Computed values

formula & case & functional & remark & mean H-O ICOHP (added H bonded to 1 O) [eV] & mean H-O bond order ICOBI (added H bonded to 1 O) \\
\hline
α-Al2O3(0001) following HCl adsorption on the bare surface to θ = 15.3 nm⁻² & 1.37 nm² cell & r2SCAN+rVV10 & a rebuilt layer, which a real surface needn't reach; from a provisional projection & -8.92 & 0.72 \\
amorphous HfO2 with 6.7 OH per nm², after adsorbing 6.7 HCl per nm² & 1.20 nm² cell & r2SCAN+rVV10 & a rebuilt layer, which a real surface needn't reach; from a provisional projection; one patch of a glass that a learned potential made & -8.83 & 0.72 \\
a-SiO2 with free OH groups (restructured, HCl uptake of 2.8 molecules nm⁻²) & 1.45 nm² cell & r2SCAN+rVV10 & a rebuilt layer, which a real surface needn't reach; from a provisional projection; one patch of a glass that a learned potential made & -9.18 & 0.75 \\
initially bare bixbyite In2O3(111), after adsorbing 6.8 HBr per nm² & 1.78 nm² cell & r2SCAN+rVV10 & a rebuilt layer, which a real surface needn't reach; from a provisional projection & -9.00 & 0.74 \\
initially bare MgO(100), after adsorbing 0.7 HCl per nm² & 1.41 nm² cell & r2SCAN+rVV10 & from a provisional projection & -8.71 & 0.67 \\
hydroxylated wurtzite ZnO(0001) with 5.6 nm⁻² bridging OH, dosed to an adsorbed HCl coverage of 3.7 nm⁻² & 1.08 nm² cell & r2SCAN+rVV10 & a rebuilt layer, which a real surface needn't reach; from a provisional projection; the polar slab has an unscreened field & -8.72 & 0.69 \\